When Ba2BiNbO6 (R-3) is calculated with an optimally tuned hybrid (PBE-based, with a spin-orbit correction), the calculated energy difference ΔE_g between the smallest direct and fundamental band gaps using the optimally tuned (OT) hybrid is 0.03 eV.

When Ca2 Sb2 Sr1 (#164) is calculated with an optimally tuned hybrid (PBE-based, with a spin-orbit correction), the calculated energy difference ΔE_g between the smallest direct and fundamental band gaps using the optimally tuned (OT) hybrid is 0.70 eV.

When K1 Rb1 Se2 Te1 (#8) is calculated with an optimally tuned hybrid (PBE-based, with a spin-orbit correction), the calculated energy difference ΔE_g between the smallest direct and fundamental band gaps using the optimally tuned (OT) hybrid is 0.02 eV.

We ran an optimally tuned hybrid (PBE-based) on alpha-LiAlO₂ and found that its calculated energy difference ΔE_g between the smallest direct and fundamental band gaps using the optimally tuned (OT) hybrid is 0.10 eV, its tuned SR EXX fraction is 35.5 % and its spatial spread of the Wannier orbital on which the hybrid functional is tuned is 0.84 Å².

We ran an optimally tuned hybrid (PBE-based, with a spin-orbit correction) on vacancy-ordered double perovskite Cs₂HfCl₆ and found that its calculated energy difference ΔE_g between the smallest direct and fundamental band gaps using the optimally tuned (OT) hybrid is 0.00 eV.

When Ca(OH)2 (P-3m1) is calculated with an optimally tuned hybrid (PBE-based), the calculated energy difference ΔE_g between the smallest direct and fundamental band gaps using the optimally tuned (OT) hybrid is 0.00 eV, the tuned SR EXX fraction is 37.6 % and the spatial spread of the Wannier orbital on which the hybrid functional is tuned is 1.11 Å².

When F2 K1 N3 P2 (#30) is calculated with an optimally tuned hybrid (PBE-based), the calculated energy difference ΔE_g between the smallest direct and fundamental band gaps using the optimally tuned (OT) hybrid is 0.00 eV, the tuned SR EXX fraction is 32.7 % and the spatial spread of the Wannier orbital on which the hybrid functional is tuned is 2.03 Å².

When I1 In1 Se1 (#62) is calculated with an optimally tuned hybrid (PBE-based, with a spin-orbit correction), the calculated energy difference ΔE_g between the smallest direct and fundamental band gaps using the optimally tuned (OT) hybrid is 0.00 eV.